r²SCAN-D4//ωB97X-D3(BJ) run on the product complex of the gas-phase abstraction NbF5 + GeH3 → NbF4 + GeH3F, doublet (remark: not checked against measurements) finished: H(298 K) − ΣH(free reactants, 298 K) = -35.8 kJ/mol